Calculated properties

r²SCAN predicts that La2AgNiSb2 (space group P-6m2, No. 187) has a ρ of 7.428 g/cm^3, an average nearest-neighbor distance ⟨dNN⟩ of 2.850 Å, a lattice parameter a of 4.536 Å, a c of 8.630 Å and a ⟨dNN⟩ (Ag site, 3-fold coordination) of 2.619 Å. r²SCAN gives HfZrGa (space group P4/nmm, No. 129) a ρ of 9.202 g/cm^3, an average nearest-neighbor distance ⟨dNN⟩ of 2.837 Å, a lattice parameter a of 4.026 Å, a c of 7.559 Å and a ⟨dNN⟩ (Ga site, 9-fold coordination) of 2.893 Å. r²SCAN gives Si6C3SnGe2 (space group Fmm2, No. 42) a ρ of 3.800 g/cm^3, an average nearest-neighbor distance ⟨dNN⟩ of 1.971 Å, a lattice parameter a of 8.891 Å, a b-axis lattice constant of 10.68 Å, a c of 8.625 Å and an average bond length from Sn to its 2 closest atoms of 2.250 Å. r²SCAN gives W2IrPt (space group Cmmm) a ρ of 20.81 g/cm^3, an average nearest-neighbor distance ⟨dNN⟩ of 2.734 Å, a lattice parameter a of 5.468 Å, a b-axis lattice constant of 8.056 Å, a c of 2.735 Å and a smallest separation between any tungsten atom and another atom of 2.734 Å. r²SCAN predicts that LaVO4 (space group P4/nbm, No. 125) (at a pressure of 3 GPa) has a ρ of 5.370 g/cm^3, an average nearest-neighbor distance ⟨dNN⟩ of 1.851 Å and a ⟨dNN⟩ (La site, 8-fold coordination) of 2.504 Å. r²SCAN gives MgCd7O8 (space group P3m1, No. 156) a ρ of 6.235 g/cm^3, an average nearest-neighbor distance ⟨dNN⟩ of 2.119 Å, a lattice parameter a of 7.183 Å, a c of 5.599 Å and a ⟨dNN⟩ (O site, 4-fold coordination) of 2.171 Å. r²SCAN gives Mo3Nb (space group Cmcm) a ρ of 9.797 g/cm^3, an average nearest-neighbor distance ⟨dNN⟩ of 2.745 Å, a lattice parameter a of 6.372 Å, a b-axis lattice constant of 8.988 Å, a c of 4.508 Å and a ⟨dNN⟩ (Mo site, 8-fold coordination) of 2.756 Å. r²SCAN gives SnGeC6 (space group P3m1, No. 156) a ρ of 5.574 g/cm^3, an average nearest-neighbor distance ⟨dNN⟩ of 1.690 Å, a lattice parameter a of 2.992 Å, a c of 10.12 Å and a ⟨dNN⟩ (C site, 4-fold coordination) of 1.821 Å. r²SCAN predicts that Ta4SiC2Sb (space group P-6m2, No. 187) has a ρ of 12.65 g/cm^3, an average nearest-neighbor distance ⟨dNN⟩ of 2.349 Å, a lattice parameter a of 3.305 Å, a c of 12.45 Å and a ⟨dNN⟩ (Ta site, 3-fold coordination) of 2.220 Å. HSE06 gives Li2CdSnTe3Se (space group Cm, No. 8) a ρ of 4.726 g/cm^3, an average nearest-neighbor distance ⟨dNN⟩ of 2.636 Å, a lattice parameter a of 8.782 Å, a b-axis lattice constant of 8.945 Å, a c of 7.661 Å and a ∠(a, c) of the conventional cell of 124.4 degrees. HSE06 gives K2PbSeSO8 (space group R3m) a ρ of 4.449 g/cm^3, an average nearest-neighbor distance ⟨dNN⟩ of 1.811 Å, a lattice parameter a of 5.659 Å, an average bond length from S to its 4 closest atoms of 1.481 Å and an average bond length from Se to its 4 closest atoms of 1.638 Å. In the lab, Li2GeO3 (orthorhombic, Cmc21) shows a density of 3.53 g/cm³. r²SCAN gives Li2GeO3 (space group Cc, No. 9) a ρ of 3.537 g/cm^3, an average nearest-neighbor distance ⟨dNN⟩ of 1.799 Å, a lattice parameter a of 5.369 Å, a b-axis lattice constant of 9.439 Å, a c of 5.222 Å and a ∠(a, c) of the conventional cell of 107.4 degrees. r²SCAN gives La3Hf2ScGa6 (space group Cmmm, No. 65) a ρ of 7.723 g/cm^3, an average nearest-neighbor distance ⟨dNN⟩ of 2.935 Å, a lattice parameter a of 5.062 Å, a b-axis lattice constant of 15.09 Å, a c of 6.963 Å and an average bond length from Sc to its 8 closest atoms of 2.893 Å. PBEsol predicts that TiNiCu (space group Cmcm, No. 63) has a ρ of 7.604 g/cm^3, an average nearest-neighbor distance ⟨dNN⟩ of 2.516 Å, a lattice parameter a of 2.651 Å, a b-axis lattice constant of 13.35 Å, a c of 4.198 Å and a ⟨dNN⟩ (Ni site, 10-fold coordination) of 2.551 Å. r²SCAN gives CoNiGeSi (space group Pmn21, No. 31) a ρ of 7.339 g/cm^3, an average nearest-neighbor distance ⟨dNN⟩ of 2.287 Å, a lattice parameter a of 3.262 Å, a b-axis lattice constant of 5.216 Å, a c of 5.808 Å and a ⟨dNN⟩ (Co site, 10-fold coordination) of 2.507 Å. r²SCAN gives Zr2CN (space group I41/amd, No. 141) a ρ of 6.887 g/cm^3, an average nearest-neighbor distance ⟨dNN⟩ of 2.314 Å, a lattice parameter a of 4.643 Å, a c of 9.326 Å and a ⟨dNN⟩ (Zr site, 6-fold coordination) of 2.325 Å. r²SCAN predicts that Ba2Ag (space group R-3m) has a ρ of 4.054 g/cm^3, an average nearest-neighbor distance ⟨dNN⟩ of 3.353 Å, a lattice parameter a of 4.858 Å and a ⟨dNN⟩ (Ag site, 6-fold coordination) of 3.353 Å. r²SCAN gives Mg2SO (space group Cmmm, No. 65) a ρ of 2.315 g/cm^3, an average nearest-neighbor distance ⟨dNN⟩ of 2.093 Å, a lattice parameter a of 8.185 Å, a b-axis lattice constant of 9.437 Å, a c of 3.591 Å and an average bond length from S to its 4 closest atoms of 2.421 Å. r²SCAN predicts that K2TiRuC6 (space group Fm-3m, No. 225) has a ρ of 3.586 g/cm^3, an average nearest-neighbor distance ⟨dNN⟩ of 2.208 Å, a lattice parameter a of 8.214 Å and a ⟨dNN⟩ (C site, 2-fold coordination) of 2.053 Å. In the lab, CdAl2Te4 (defect chalcopyrite, I-4) shows a density of 5.1 g/cm³ (structure uncertain). r²SCAN predicts that CdAl2Te4 (space group P4/nbm, No. 125) has a ρ of 5.165 g/cm^3, an average nearest-neighbor distance ⟨dNN⟩ of 2.731 Å, a lattice parameter a of 8.027 Å, a c of 6.753 Å and a ⟨dNN⟩ (Cd site, 8-fold coordination) of 3.384 Å. HSE06 predicts that KAcPH (space group P4/nmm, No. 129) has a ρ of 5.365 g/cm^3, an average nearest-neighbor distance ⟨dNN⟩ of 2.836 Å, a lattice parameter a of 4.430 Å, a c of 9.403 Å and a ⟨dNN⟩ (K site, 4-fold coordination) of 3.133 Å. In experiments on LuGaO3 (phase not stated), the density is 8.8 g/cm³. r²SCAN gives LuGaO3 (space group R32) a ρ of 8.376 g/cm^3, an average nearest-neighbor distance ⟨dNN⟩ of 2.047 Å, a lattice parameter a of 5.323 Å, a c of 14.19 Å and a ⟨dNN⟩ (Lu site, 6-fold coordination) of 2.218 Å. r²SCAN gives MgCd2Hg2S5 (space group R3m) a ρ of 5.365 g/cm^3, an average nearest-neighbor distance ⟨dNN⟩ of 2.521 Å, a lattice parameter a of 4.144 Å, a c of 50.60 Å and a ⟨dNN⟩ (S site, 4-fold coordination) of 2.536 Å. rev-vdW-DF2 gives AsSCl (space group P3m1, No. 156) a ρ of 3.516 g/cm^3, an average nearest-neighbor distance ⟨dNN⟩ of 2.560 Å, a lattice parameter a of 3.620 Å, a c of 5.927 Å and a ⟨dNN⟩ (As site, 6-fold coordination) of 2.596 Å.